{"compound": "Q³ α-cristobalite SiO2(101) surface (4.9 SiOH nm⁻²)", "system": "band of the Si-O stretch of OH bonded to Hf and Si (mixed with the motion of the slab's own bonds; one mode per cell) at the reacting site after the step Hf-O-H* + SiCl4 → Hf-O-SiCl3* + HCl (earlier: HfCl4 binds at O-H and loses Cl as HCl, then H2O replaces the grafted group's Cl with OH, releasing HCl (three times)), simulation cell of 1.6 nm²", "method": "rev-vdW-DF2", "remark": "not checked against measurements; the product may have lower forms", "infrared intensity (per cell, field normal to the surface) [km/mol]": 51}
{"compound": "hydrogen-terminated Si(001) 2×1 surface", "system": "band of the twist of BH2 bonded to two Si (one mode per cell) at the reacting site after the step BH3(g) + H* → BH2* + H2(g) (at a surface Si atom), simulation cell of 2.4 nm²", "method": "rev-vdW-DF2", "remark": "not checked against measurements; the product may have lower forms", "infrared intensity (per cell, field normal to the surface) [km/mol]": 0.0}